Computed values

When an O atom (bonded to 1 In and 2 Ga; 3.04 Å from the defect) at interstitial H (charge -1; as H on metal; nearest metals In at 1.8 Å, Zn at 2.2 Å, Zn at 2.9 Å, Zn at 2.9 Å and Ga at 3.1 Å) in a-InGaZnO (In:Ga:Zn = 1:3:2) is calculated with HSE06 on r²SCAN geometries (remark: such values missed their lab check; a learned potential made the glass; usually not the lowest form at this charge; includes a lasting rearrangement of the glass), the ¹⁷O quadrupole coupling constant (C_Q) is 4.78 MHz.

We ran PBEsol (partly with r²SCAN force constants) + T-matrix and Boltzmann transport on interstitial H in wurtzite BeO in P63mc (charge +1, no free-carrier scattering, 1e20 defects/cm³, averaged over directions) (remark: the same calculation in r2SCAN missed its lab check on dopants that give free carriers; the defect's scattering is probably a little low; rough, as an atom is too loosely held to be harmonic) and found that its lattice thermal conductivity κL at 200 K is 241 W m-1 K-1, its lattice thermal conductivity κL at 400 K is 139 W m-1 K-1 and its lattice thermal conductivity κL at 600 K is 98.3 W m-1 K-1.

We ran RPBE//rev-vdW-DF2 on CCHCO_ads on molybdenum (110) (remark: the same calculation in rev-vdW-DF2 missed its lab check) and found that its formation energy taking CH₄(g), H₂O(g) and H₂(g) as reference states is 3.73 eV.

We ran r²SCAN ΔSCF on r²SCAN+rVV10 geometries on an N atom (bonded to 2 N, and to Si of the surface) of intact adsorbed benzotriazole on bare C54-TiSi2(001) (coverage 0.64 per nm²) (remark: its lab check passed, but had no case like this; the thin slab distorts; the surface is metastable, as it has a lower form) and found that its binding energy of the N 1s photoemission line (zero at the Fermi level, calibrated using one measured line) is 399.56 eV.

We ran GGA-PBEsol on sphalerite-type AlN with Mg and Ta occupying 16.7% and 8.33% of the cation sublattice, respectively (unstressed, disorder represented by a single Al₃₆Mg₈Ta₄N₄₈ quasirandom cell) (remark: not checked against measurements) and found that its energy above the wurtzite phase is 112.0 meV per formula unit.

When the gas-phase reaction Al(CH3CH(CH2)CH3)Cl2 → AlHCl2 + CH3C(CH2)CH3 is calculated with RPBE//PBE0-D3(BJ) (remark: the same calculation in ωB97M-V missed its lab check), the ΔrH(298 K) is 78.3 kJ/mol.

When tetragonal (P42/nmc) ZrO₂ doped with 6.25 at.% Ce (cation basis) (coherent with the (111) plane of the polar phase at +3% biaxial strain, in its own most stable orientation, one SQS supercell (Zr₃₀Ce₂O₆₄)) is calculated with LDA (remark: the same calculation in r2SCAN+rVV10 missed its lab check; the tetragonal cell is distorted, and is tetragonal only on average), the ΔE relative to the polar Pca2_1 film is -11.7 meV per formula unit.

We ran r²SCAN on r²SCAN+rVV10 geometries on 2H-MoSe2 (P63/mmc) with P on 2.08% of the Se sites (6.7×10²⁰ cm⁻³) (bulk layered crystal, periodic array of neutral dopants, at the undoped r2SCAN+rVV10 lattice, no spin-orbit coupling) (remark: the same calculation in HSE06 missed its lab check; the sampled k-points may miss some valleys) and found that its optical effective mass of the undoped host with the same number of holes in a jellium background is 1.00 mₑ and its unscreened intraband plasma energy ħω_p of the undoped host cell charged with an equal number of holes in jellium is 0.961 eV.

We ran r²SCAN+rVV10 on a free-standing (101)-cut membrane of rutile-structured GeO₂ (P42/mnm) comprising 6 cationic layers (εxx = εyy = +2%, clean slab) (remark: not checked against measurements) and found that its surface formation energy (mean of both faces, relative to the equally strained crystal) is 1.88 J/m², its energy relative to the bulk rutile (P42/mnm) phase without strain is 499.4 meV per cation, its energy of the equally strained crystal that it was cut from relative to the bulk rutile (P42/mnm) phase without strain is 29.3 meV per cation and its absolute electrostatic potential energy difference between the vacuum regions on either side of the slab is 0.00 eV.

We ran PBE0-D3(BJ) on gaseous SiMe3(OSiH3) and found that its electric dipole moment is 1.06 D, its orbital energy of the HOMO is -8.12 eV, its calculated ε_LUMO − ε_HOMO is 7.81 eV, its ZPE correction to the electronic energy is 368.9 kJ/mol, its S°_298 is 426 J/(mol K) and its ω of the strongest IR band (harmonic) is 1091 1/cm.

We ran r²SCAN+rVV10 on the reaction Zn-O + H2O → Zn-OH + H-O of one molecule with one Zn-O bond in Zn₂SiO₄ with an amorphous structure (at one 2.07 Å bond picked as typical, with the attacked Zn bonded to 5 O, and the leaving O to 1 Si and 3 Zn at angles of 96°, 117° and 121° to the bond, with the molecule beside it, before it reacts) (remark: a learned potential made the glass; other bonds change too) and found that its leaving-group distance d(Zn–O_lg) at the attacked Zn is 3.42 Å, its distance between the attacked Zn and the O of the molecule is 2.04 Å, its O(molecule)–H(transferred) distance is 1.02 Å and its distance between the leaving O and the transferred H is 1.46 Å.

We ran r²SCAN-D4//ωB97X-D3(BJ) on the scission of a free B₂Br₄ molecule yielding two separate BBr₂ fragments (parent molecule: diboron tetrabromide) (remark: not checked against measurements) and found that its 0 K bond dissociation energy is 3.96 eV.